Calculated properties

crystal, space group, theory, isochoric specific heat at 298 K [J/(g K)]
C18H20MnN4O8, "P-1, #2", r²SCAN+rVV10, 1.06
CoNiO12P4, "C2/c, #15", r²SCAN+U, 0.654
ilmenite-type O3SbTl, -, r²SCAN+rVV10, 0.259
CdI2-type I2Mn, -, r²SCAN+U+rVV10, 0.237
wurtzite-derived Mg2SbN3, Cmc21, r2SCAN meta-GGA, 0.507
CaCuGe2O6, "P21/c, #14", r2SCAN meta-GGA, 0.538
Cu3OPSe3, "Cm, #8", r2SCAN meta-GGA, 0.378
Cl3IrTe6, "R-3c, #167", r²SCAN+rVV10, 0.227
Y2Pd2O5, P42/m, r2SCAN meta-GGA, 0.378
AsErOZn, "P4/nmm, #129", r2SCAN meta-GGA, 0.275
GeHf3O8, "P-43m, #215", r2SCAN meta-GGA, 0.297
Hg2MgSSe2, "Cmc21, #36", r²SCAN+rVV10, 0.229
orthorhombic Al2Mo3O12, -, r2SCAN meta-GGA, 0.559
SrMn2As2, I4/mmm, r2SCAN meta-GGA, 0.342
ErFMoO4, "P21/c, #14", r2SCAN meta-GGA, 0.384
stibivanite-2O (O5Sb2V), -, r²SCAN+U, 0.408